{"formula": "an As vacancy near the interface of Al2O3 on As-terminated In0.5Ga0.5As(001)", "case": "3.8 Å into the In0.5Ga0.5As from interface 1, the upper As-terminated (001) face of In0.5Ga0.5As against Al2O3, at a site bonded to 2 Ga + 2 In", "xc": "HSE06 hybrid DFT", "remark": "one site in one model; a metastable level; the defect moves or rebonds away from this site; includes a wider rearrangement of the stack; not converged with the cell's size; this method missed its lab check", "-2/-3 CTL relative to the In0.5Ga0.5As VBM [eV]": 0.31, "distance below the In0.5Ga0.5As CBM of the Fermi level at which charge states -2 and -3 have equal formation energy [eV]": 0.21, "defect level (-2/-3) above EV of a-Al2O3 [eV]": 4.38, "EC − Et (-2/-3, a-Al2O3) [eV]": 1.06}